Simulation summary

According to rev-vdW-DF2, an ordered monolayer of the amine C6H7N (R-NH2 → RNH2*, R = phenyl) on bare (110)-oriented tantalum surface (2-molecule cell, 5.21 molecules/nm²) (remark: this kind of calculation missed its lab check; such changes were mostly too negative; not every molecule is bonded to the surface) has a ΔWF upon coating of -1.40 eV.

According to r2SCAN + T-matrix and Boltzmann transport, nitrogen at the antimony position in cubic GaSb (neutral charge state, defect density 1×10²⁰ cm⁻³) (remark: this method missed its lab check) has an average inverse phonon lifetime due to defects at 0.5 THz of 0.048 ns⁻¹, an average inverse phonon lifetime due to defects at 1 THz of 1.1 ns⁻¹, an average inverse phonon lifetime due to defects at 1.5 THz of 19 ns⁻¹, an average inverse phonon lifetime due to defects at 2 THz of 100 ns⁻¹ and an average inverse phonon lifetime due to defects at 3 THz of 59 ns⁻¹.

At the r2SCAN-D4/SMD//B3LYP-D4 with no outer waters level, the aqueous conversion of [Fe(CN)2(H2O)4]⁺ (octahedral, doublet, ligand bound by 2 C) to [Fe(CN)(HCN)(OH)(H2O)3]⁺ (octahedral, sextet, ligand bound by 1 C and 1 N, protonated at C) (balanced by liquid water; ligand, in any protonation state: cyanide) (remark: not checked against measurements) shows a Gibbs energy change under standard-state conditions at 25 °C of -5.0 kJ/mol.

According to r2SCAN+rVV10, initially bare α-quartz SiO2(0001), closed by siloxane bridges, after replacing 4.9 O per nm² by 2 Cl each (1.44 nm² cell) (remark: a rebuilt layer, which a real surface needn't reach; from a provisional projection) has a mean ICOHP in the starting surface of the silicon–oxygen back bonds that remain intact, surface Si subsequently bonded to 1 added Cl of -9.09 eV and a mean ICOHP of the intact Si–O back bonds after modification, for surface Si bonded to 1 added Cl of -8.88 eV.

According to r2SCAN, an O atom (bonded to 3 In and 1 Ga; 2.65 Å from the defect) at an O vacancy (charge 0; the missing O was bonded to 3 In and 1 Ga; nearest metals In at 1.7 Å, Ga at 1.8 Å, In at 2.2 Å, In at 2.6 Å and Ga at 3.0 Å) in amorphous In-Ga oxide (In:Ga = 1:1) (remark: not checked against measurements; a learned potential made the glass; with the core hole its sign may differ) has an initial-state O 1s core-level binding energy shift relative to the O average in the defect-free film of 0.33 eV and an initial-state O 1s core-level shift (CLS) from the same atom's binding energy in the pristine structure of 0.24 eV.

According to r2SCAN+rVV10, a short-circuited NiAl(110)/wurtzite ZnO(0001)/NiAl(110) capacitor (abrupt single-domain model, 8 cation planes across the film, CsCl-type NiAl lattice-matched to the film by strain, polarization pointing toward higher plane numbers) (remark: not checked against measurements) has a cation–anion polar displacement along the film normal in cation plane 1 of 0.67 angstrom, a cation–anion polar displacement along the film normal in cation plane 2 of 0.66 angstrom, a cation–anion polar displacement along the film normal in cation plane 3 of 0.65 angstrom, a cation–anion polar displacement along the film normal in cation plane 4 of 0.65 angstrom, a cation–anion polar displacement along the film normal in cation plane 5 of 0.65 angstrom and a cation–anion polar displacement along the film normal in cation plane 6 of 0.65 angstrom.

At the r2SCAN+rVV10 level, polar orthorhombic (Pca21) Hf₀.₅Zr₀.₅O₂ with Se on 1.56% of the anion sites (zero external stress, single Hf₁₆Zr₁₆O₆₃Se SQS cell, concerted ferroelectric switching via tetragonal geometry) (remark: the tetragonal structure is distorted) shows a V/N_cation at the transition state of 34.18 Å³ and a theoretical band-gap energy (at the transition state) of 3.52 eV.

According to RPBE//rev-vdW-DF2, the reaction Rh(cod)(Cp)* + O* → Rh(Cp)* + cyclo[CH(O)CH2CH2CHCHCH2CH2CH]* on Rh(211) (cod: 1,5-cyclooctadiene) (remark: this method puts whole depositions too far uphill; an adsorbate's ring lies on the surface, and has nearly left its metal) has a reaction energy relative to isolated adsorbed species, without coadsorbate interactions of -1.31 eV.

According to ωB97X-D3(BJ), the product complex of the gas-phase ligand exchange Mo((CH3)3CN)2Cl2 + AlH3 → MoH((CH3)3CN)2Cl + AlH2Cl (singlet spin state) has a r_Al–Cl (bond formed during the reaction) of 2.13 angstrom and a Mayer bond order of the new Al–Cl bond made by the reaction of 1.08.

According to r2SCAN on HSE06 geometries, the complex formed by fluorine at the carbon position and magnesium at the silicon position in 4H-SiC (4H polytype, charge 0, spin 1/2, on the hexagonal site of C and the quasi-cubic site of Si, about C1 symmetry, nucleus: Si with 4 C at 1.87 to 1.89 Å, 2.92 Å from the atom with the most spin) (remark: this charge is never the stable one; the isotropic part lacks core polarization) has a ²⁹Si a_iso of -30.4 MHz and an anisotropic ²⁹Si hyperfine constant b (A∥ = a + 2b) of -2.62 MHz.

According to r2SCAN + transition-state theory, interstitial H in amorphous In-Ti oxide (In:Ti = 5:1) (155-atom sample no. 4) (remark: a learned potential made the glass; not checked against measurements) has a D(H⁺)/D(D⁺) at 100 °C of 2.2, a D(H⁺)/D(D⁺) at 200 °C of 1.7, a D(H⁺)/D(D⁺) at 300 °C of 1.6 and a D(H⁺)/D(D⁺) at 400 °C of 1.5.

According to B3LYP-D4/C-PCM with no outer waters, aqueous [Pd(C2O4)(OH)(H2O)]⁻ (square planar, singlet, ligand bound by 2 carboxyl O; ligand, in any protonation state: oxalate) has a largest harmonic wavenumber of 3791 cm-1.

At the ωB97M-V/SMD//B3LYP-D4 level, the first transition state in the aqueous cleavage of the Ge-O bond of Ge(GeH3)(OH)2-OGeH3 (a cluster model of germanium's native oxide) by HF2⁻ (3 further explicit waters, etchant at 1 mol/L, associative path; at this point: Ge-F forms) shows a Wiberg bond index of the Ge–O bond to the leaving group of 0.66, a q_IAO(central Ge) of 1.33 e, a q_IAO(leaving O) of -0.88 e and a Ge-F Wiberg bond order (forming bond) of 0.12.

According to PBEsol at r2SCAN's lattice, the complex formed by nitrogen at the oxygen position and titanium at the hafnium position in o-HfO₂ (Pca2₁) (net charge +1, oxygen site of coordination number 3, defect symmetry C1) has a d(N–O) at the defect of 1.486 angstrom.

According to LAK on r2SCAN geometries, an O atom (bonded to 3 Ga at 1.83 to 1.99 Å) in amorphous phase of In-Ga-Zn-O with 1:2:1 cation stoichiometry (melt-quench model no. 6, without defects) (remark: such values missed their lab check; a learned potential made the glass) has a NQCC C_Q for ¹⁷O of 5.35 MHz.

At the TASK level, a Si dangling bond (backed by three C) with As in place of the Si near the interface of nitrided SiO2 on the polar faces of 4H-SiC (interface 1 of nitrided SiO₂ on Si-face 4H-SiC (0001), 0.7 Å into the 4H-SiC) (remark: one site in one model; shallow levels aren't counted) shows a charge state of lowest formation energy for E_F from E_v to E_c of 4H-SiC of 0.00 e.